Computed values

Formula  Symmetry  Case  Functional  Remark  Result
trigonal EuMn2P2  P-3m1  -  DFT (PBEsol)  -  density of states within about 0.2 eV of the Fermi level 0.852 states/eV per atom; spin polarisation near the Fermi level 38.64 %; largest spin moment on one atom 6.572 μB
hexagonal Ge2Ir3Ni3Si  P-62m  -  DFT (PBEsol)  -  bulk modulus 244 GPa
tetragonal LaPtSi  I4_1md  under biaxial strain of -1.5% in the (001) plane  hybrid DFT (HSE06)  without LO-TO splitting  highest zone-center phonon frequency 332 cm⁻¹
monoclinic BaCs2Sn2Te4  C2/m  -  optB88-vdW  -  volume 43 Å³ per atom
rhombohedral GaGdO3  R-3c  -  DFT (r2SCAN)  -  largest spin moment on one atom 6.923 μB
CSi3  P-6m2  +2.25% biaxial strain in the (0001) plane, other dimensions held  MEAM (force field)  without LO-TO splitting  highest zone-center phonon frequency 834 cm⁻¹
tetragonal Ba2O6RuSr  I4/m  ε_biax = -1.5% in the (001) plane, all other strains zero  hybrid DFT (HSE06)  not the ground state  largest spin moment on one atom 1.163 μB; energy relative to the unstrained cell 5.667 meV/atom; mean in-plane stress, positive in tension -4.070 GPa
rhombohedral As2In4NP  R3m  -  HSE12s  -  calculated band gap 0.0 eV
orthorhombic Al5As3Se3  Pmm2  -  DFT-LDA  -  volume 23 Å³ per atom
tetragonal In2MgN4Zr  I-42m  -  DFT (r2SCAN)  without LO-TO splitting  highest zone-center phonon frequency 690 cm⁻¹
YSc2InN  P4/mmm  -  DFT (PBEsol)  -  volume 19 Å³ per atom
Ti4AsPS4  P2/m  -  r²SCAN+rVV10  doubtful: it includes the strain energy of another functional's geometry  formation energy -1.4 eV per atom
trigonal CHf2N2Zr  P3m1  [11-20] axis strained by +3%, remaining dimensions unchanged  DFT (PBEsol)  without LO-TO splitting  highest zone-center phonon frequency 601 cm⁻¹
Ba3Cu2AgO6  C2/m  -  MS-B86bl  doubtful: it includes the strain energy of another functional's geometry  energy of mixing from BaCuO2 and BaAgO2 in the P4/mmm structure -7.790 meV/atom
tetragonal Cl5K2P  I4mm  -  hybrid DFT (HSE06)  -  calculated smallest direct gap 4.146 eV
monoclinic GaInSe2  Cm  -  DFT (r2SCAN)  -  volume 27 Å³ per atom
Zr2Zn2Sn  Cmmm  -  hybrid DFT (HSE06)  -  calculated band gap 0.0 eV
orthorhombic ClGeH3  Cmc2_1  at 6 GPa  GW (G0W0 from HSE06)  -  calculated smallest direct gap 7.400 eV
tetragonal Al4Ru5Ta  P4/mmm  -  hybrid DFT (HSE06)  without LO-TO splitting  highest zone-center phonon frequency 373 cm⁻¹
hexagonal AlGaMg4Pd2  P-6m2  -  SevenNet-l3i5 (machine-learned potential)  -  formation energy -0.5 eV per atom
BaYSe2F  P4/mmm  -2% biaxial strain in the (001) plane  DFT (r2SCAN)  -  lattice constant a 5.476 Å; lattice constant c 4.376 Å; density 5.101 g/cm³; mean distance to the nearest neighbour 2.672 Å; shortest distance from Y to its first shell of neighbours 2.188 Å; longest distance from Y to its first shell of neighbours 2.188 Å
KHg2-type Al2Sr  -  -  DFT (r2SCAN)  doubtful  Drude plasma energy (mean over directions) 2.364 eV
cubic In2Mg6N  Fm-3m  -  SCAN+rVV10  -  density of states within about 0.2 eV of the Fermi level 0.426 states/eV per atom
orthorhombic FrLiSeTeZn  C222_1  -  DFT (PBEsol)  -  hole mass (harmonic mean over directions) 0.420 m_e; shear modulus (Hill average) 14.46 GPa; Young's modulus (Hill average) 36.38 GPa; Poisson's ratio (Hill average) 0.258; longitudinal speed of sound in a polycrystal 2.750 km/s
triclinic Bi5O12SbW  P1  under biaxial strain of +1.5% in the (010) plane  TPSS  -  calculated smallest direct gap 2.446 eV
monoclinic Nb2NiO6  C2/m  -  WC  doubtful: it includes the strain energy of another functional's geometry  formation energy -2.2 eV per atom
monoclinic Pt3Ti2  C2/m  -  EAM (force field)  -  shear modulus (Hill average) 39.30 GPa; Young's modulus (Hill average) 110.3 GPa; Poisson's ratio (Hill average) 0.404; longitudinal speed of sound in a polycrystal 4.128 km/s; transverse speed of sound in a polycrystal 1.657 km/s; elastic Debye temperature 222.6 K
rhombohedral Al7As2P2Sb3  R3m  -  DFT (PBEsol)  -  elastic constant C13 35.24 GPa; elastic constant C33 130.1 GPa; elastic constant C44 30.31 GPa; Poisson's ratio (Hill average) 0.272; Vickers hardness (empirical estimate) 5.292 GPa; longitudinal speed of sound in a polycrystal 5.514 km/s
tetragonal CoMo2NiTi8  I4/mmm  -  PET-OMat-S (machine-learned potential)  -  elastic constant C11 166.7 GPa; elastic constant C12 122.0 GPa; elastic constant C13 96.87 GPa; elastic constant C33 184.9 GPa; elastic constant C44 -381.6 GPa
trigonal LaO3Y  P-3m1  [0001] axis strained uniaxially by +2%  DFT (r2SCAN)  -  energy relative to the unstrained cell 1.899 meV/atom; uniaxial stress, positive in tension 2.213 GPa
rhombohedral AlN4Sc2Y  R-3m  under biaxial strain of +0.8% in the (10-10) plane  PET-OMat-S (machine-learned potential)  without LO-TO splitting  highest zone-center phonon frequency 640 cm⁻¹
tetragonal GaNi2Pd  P4/mmm  under biaxial strain of +1.6% in the (110) plane  AM05  -  net magnetic moment 0.2 μB per atom